Simulation summary

Formula & Symmetry & Case & Functional & Remark & Calculated band gap [eV] & experimental value \\
\hline
monoclinic bismuth sulfobromide & P2₁/m & (100) plane strained biaxially by -0.8% & HSE06+D3 & - & 2.2 & unstrained BiSBr (SbSI type, Pnma): band gap 1.88 eV \\
trigonal Ga₂NP & P3m1 & - & GGA-PBEsol & - & 0.0 & - \\
Cu3Ti-type Cu₃Sn & - & - & HISS & - & 0.0 & Cu3Sn (phase not stated): band gap 0 eV (a metal, no gap) \\
rhombohedral Ag₂PtF₆ & R3̄ & shear strain of +2.25% between the [11̄00] and [0001] directions & WC & - & 2.2 & - \\
GaAl2P3 & I-4m2 & - & r²SCAN & - & 1.9 & - \\
GaAlAsSb & Pmm2 & - & HSE & - & 0.8 & - \\
tetragonal CaYPt₂ & P4/mmm & ε = +1.5% along [001], all other strain components zero & HSE & - & 0.0 & - \\
Au2Ga2S3Se & C2 & - & HISS & - & 2.1 & - \\
CsAlS2 & C2/c & +1.6% uniaxial strain along [010] & GGA-PBEsol & - & 3.4 & - \\
trigonal InGaSSe & P3m1 & - & PBEsol+D3(BJ) & - & 0.3 & - \\
monoclinic LuTaS₄ & P2/c & - & HSE03 & - & 1.6 & - \\
rhombohedral Pb₄SSe₂Te & R3m & under 1.5 GPa pressure & HSE & - & 0.8 & - \\
Rb2ZrCl2I4 & C2/m & +1.5% biaxial strain in the (001) plane, other dimensions held & rMS-RPBEl & - & 2.3 & - \\
orthorhombic carbon dioxide & Pnma & - & HSE06+D3 & - & 8.4 & - \\
tetragonal SrNbNO₂ & I4cm & ε = +1% along [110], all other strain components zero & HSE & - & 2.8 & unstrained SrNbNO2 (phase not stated): band gap 1.8 eV \\
tetragonal Au₃BiS₄ & I4̄2m & - & HSE & - & 0.0 & - \\
L1₁-ordered PtCu & - & (112̄0) plane strained biaxially by +1.5% & HSE03 & - & 0.0 & - \\
rhombohedral MgCdO₂ & R3m & - & HSE & - & 2.0 & - \\
Ni3ZnC & Pm-3m & +1.6% biaxial strain in the (001) plane & LDA & - & 0.0 & - \\
orthorhombic Zr₄W₄Al₃Ga & Amm2 & with the lattice vectors of Zr₄Nb₄Al₃Ga & r²SCAN & - & 0.0 & - \\
monoclinic Pt₃S₂Se₄ & Cm & - & BEEF-vdW & doubtful: it relaxed to a cell whose proportions differ from the given one's by over 8% & 0.7 & - \\
tetragonal BaAgN₂ & P4/mmm & with the lattice vectors of BaAgO₂ & OFR2 & - & 0.0 & - \\
orthorhombic Ba₄BiTaO₈ & Cmmm & - & r2SCANh & - & 3.1 & - \\
orthorhombic YBi₃O₄Se₂ & Amm2 & - & DD-PBE0 & - & 2.1 & - \\
monoclinic Ti₂RuSi₂ & C2/m & - & vdW-DF-cx & - & 0.0 & - \\
LuAuSi & P63mc & on the lattice of LaAuSi & AM05 & doubtful & 0.0 & - \\
tetragonal Mg₂TiCu & I4/mmm & with the lattice vectors of Mg₂ZrCu & HSE & - & 0.0 & - \\
orthorhombic mercury telluride & Pmmn & - & HSE & - & 0.5 & HgTe (zincblende, F-43m): band gap 0.0 eV (298 K, zero-gap, direct) \\
KLiSe & P-6m2 & - & HSE & - & 3.1 & - \\
Sn2CSi & R3m & - & GGA-PBEsol & - & 0.0 & - \\
rhombohedral ZnRhF₆ & R3̄ & (0001) plane strained biaxially by +2.4% & HSE & - & 2.2 & - \\
tetragonal CaScSb & P4/nmm & - & optB88-vdW & - & 0.0 & - \\